Calculated properties

Task: estimate the transition-state theory on r²SCAN+rVV10 result for the reaction RuCp2 → Ru(C5H5)* + C5H5* (RuCp2 = bis(cyclopentadienyl)ruthenium) on bare W(110) (1.13 nm² cell, gas at 10 Pa) (remark: this method missed its lab check on sticking probabilities; a higher saddle may lie on the way; crowded by its periodic images; the adsorbed molecule has a nearly broken bond).
Answer: log10 of the net turnover frequency in s⁻¹ at 150 °C, neglecting competing reactions 4.2, log10 of the net turnover frequency in s⁻¹ at 250 °C, neglecting competing reactions 4.2, log10 of the net turnover frequency in s⁻¹ at 350 °C, neglecting competing reactions 4.1 and log10 of the net turnover frequency in s⁻¹ at 450 °C, neglecting competing reactions 4.1

Q: What does transition-state theory on r²SCAN+rVV10 give for the reaction [I]* + Ru(EtCp)2 → EtCp* + [I]Ru(EtCp) (Ru(EtCp)2 = bis(ethylcyclopentadienyl)ruthenium) at a full inhibitor layer of iodoethane (bound by EtI → C2H4* + I* + ½ H2; 2.5 per nm²) on clean Ru(0001) surface (in-plane cell area 1.57 nm², pressure of the gas 10 Pa) (remark: not checked against measurements; from a constrained structure, not a true saddle; with estimated vibrations)?
A: The log10 of the net turnover frequency in s⁻¹ at 150 °C, neglecting competing reactions is -35.6, the log10 of the net turnover frequency in s⁻¹ at 250 °C, neglecting competing reactions is -28.3 and the log10 of the net turnover frequency in s⁻¹ at 350 °C, neglecting competing reactions is -23.3.